Formula & Space group & Case & Method & Remark & Result \\
\hline
cubic aluminum & Fm-3m & substitutional Mo on the Al site at the 1/2⟨110⟩ edge dislocation, b = 1/2⟨110⟩, line direction ⟨112⟩, slip plane (111), defect spacing of 9.8 Å along the line & PBEsol & - & distance from Mo to its nearest atom (in the bulk) 2.77 Å; Löwdin charge of Mo (in the bulk) 0.13 e \\
cubic IrAl & Pm-3m & molybdenum on an iridium site at an antiphase domain boundary lying on (110), R = 1/2[1-11], after in-plane sliding away from the ideal structure & r2SCAN & - & distance from Mo to its nearest atom (on the site nearest the fault plane) 2.595 Å; Bader charge of Mo (far from the fault) -1.80 e; distance from Mo to its nearest atom (far from the fault) 2.561 Å; relaxation volume (far from the fault) 1.7 Å³ \\
cubic copper & Fm-3m & Cu-site Mo impurity at the 60° dislocation (b = 1/2⟨110⟩), b = 1/2⟨110⟩, line direction ⟨110⟩, slip plane (111), defect spacing of 7.6 Å along the line & PBEsol & - & distance from Mo to its nearest atom (at the core) 2.51 Å; Löwdin charge of Mo (at the core) -0.51 e; distance of its best site from the core's centre 3.5 Å; excess Voronoi volume of its best site in the clean core 5.9 % \\
additional Mo atom dissolved in a-SiC:H (42% H) & - & q = 0, average of the lowest-energy sites of the cells & r2SCAN & this method missed its lab check; the glass is a bond-switching model & distance from Mo to its nearest atom 1.70 Å \\